Calculated properties

crystal	space group	functional	electrons per atom (filled shells, Ni 3d)	band centre from the valence band top (filled shells, Ni 3d) [eV]	electrons per atom (filled shells, Br 4p)	band centre from the valence band top (filled shells, Br 4p) [eV]
MgNiBr4	R-3m	r2SCAN+U+rVV10	8.3	-3.33	5.6	-1.94